Formula  Symmetry  Case  measured  Functional  Remark  E_form [eV atom⁻¹]
platinum nickel silicide PtNiSi  P63/mmc  -  -  PET-OMat-S (machine-learned potential)  -  -0.49
Sr3TeO6  R-3  -  -  PBE  doubtful: it includes the strain energy of another functional's geometry  -2.17
hexagonal Ni2In  P63/mmc  -  -  optB88-vdW  doubtful: it includes the strain energy of another functional's geometry  -0.01
HfN  P-6m2  -  HfN (NaCl type, Fm-3m): formation enthalpy -369.4 kJ/mol  PET-OMat-S (machine-learned potential)  -  -1.45
lithium palladium bromide Li2PdBr4  P4/mmm  -  -  PBE  -  -1.00
VWS3Se  P3m1  -  -  rev-vdW-DF2  -  -0.90
GaSb3Te6  -  sheet  -  PBEsol  doubtful: it includes the strain energy of another functional's geometry  -0.07
titanium gallium aluminum antimonide TiGaAl2Sb4  P-4m2  -  -  PET-OMat-S (machine-learned potential)  -  -0.02
PbGe  F-43m  -  -  PET-OMat-S (machine-learned potential)  -  0.25
zinc sulfide ZnS  P3m1  -  ZnS (β, F-43m): formation enthalpy -203 kJ/mol  vdW-DF-cx  doubtful: it includes the strain energy of another functional's geometry  -0.83
lanthanum arsenide LaAs  P63/mmc  starting from the wurtzite structure  LaAs (NaCl structure, Fm-3m): formation enthalpy -73 kcal/mol  RPBE  -  -1.37
C54 TiSi2  Fddd  -  formation enthalpy -42.9 kcal/mol (298 K)  PBE  doubtful: it includes the strain energy of another functional's geometry  -0.55
barium titanium ruthenium oxide Ba2TiRuO6  Amm2  -  -  SevenNet-0 (machine-learned potential)  -  -2.46
AsNbO4  Pmn21  -  -  PBE  -  -1.97
CoAuTl3  P3m1  -  -  LDA  -  0.25
ordered NbAs0.25P0.75  C2  -  -  vdW-DF-cx  doubtful: it includes the strain energy of another functional's geometry  -0.96